Ni5Co3Cu3 (space group Cm) / mBEEF / magnetic moment per atom: 0.79 μB per atom
MnFe<sub>2</sub>PdCo<sub>2</sub> (space group P2/m, #10) / r2SCAN / magnetic moment per atom: 2.36 μB per atom
(11-20)-oriented CoCu<sub>2</sub> surface (space group P-6m2, #187), 4.9 Å thick / r2SCAN / magnetic moment per atom: 0.63 μB per atom
(010)-oriented CrAl surface (space group Pnma, #62), 4.1 Å thick / MGGAC (remark: doubtful) / magnetic moment per atom: 0.01 μB per atom
FePt2 (space group P-62m), (10-10) surface, 19.1 Å film / PBEsol / magnetic moment per atom: 1.28 μB per atom
Mn2SnS6 (space group C2/m), sheet, 2 layers / HISS / magnetic moment per atom: 0.67 μB per atom
CrZrTaC3 (space group Imm2), (010) surface, 4.5 Å film / r2SCAN+rVV10 / magnetic moment per atom: 0.47 μB per atom
(101)-oriented Co<sub>2</sub>CuAl<sub>3</sub> surface (space group P4/mmm, #123), 5.4 Å thick / HSE12s (remark: doubtful: the cells may be in different spin or electronic states, so their differences needn't come from the stated change) / magnetic moment per atom: 0.55 μB per atom
VIr2Te4Se2 (space group Cm) / PBEsol / magnetic moment per atom: 0.14 μB per atom
rhombohedral lanthanum orthoferrite / r2SCAN / magnetic moment per atom: 0.98 μB per atom; vs expt.: LaFeO3 (orthorhombic perovskite, Pnma): saturation moment per atom 0.0088 μB (single crystal, in a saturating field, weak ferromagnetic moment of canted antiferromagnet, bulk)
(100)-oriented ThCrS<sub>3</sub> surface (space group Pnma, #62), 3.5 Å thick / HSE06 (remark: not the ground state) / magnetic moment per atom: 0.80 μB per atom
(001)-oriented MnRhP surface (space group Pnma, #62), 10.5 Å thick / HSE06 / magnetic moment per atom: 1.20 μB per atom
Ti2VSn2S10 (space group C2/m), sheet, 2 layers / r2SCAN+D3(BJ) / magnetic moment per atom: 0.07 μB per atom
Mn<sub>2</sub>FeCo (space group R3m, #160) / r2SCAN / magnetic moment per atom: 3.04 μB per atom
(001)-oriented CrCo<sub>2</sub> surface (space group Cmcm, #63), 3.9 Å thick / PBEsol (remark: doubtful) / magnetic moment per atom: 0.16 μB per atom
TiVO<sub>4</sub> (space group I-4m2, #119) / LAK / magnetic moment per atom: 0.17 μB per atom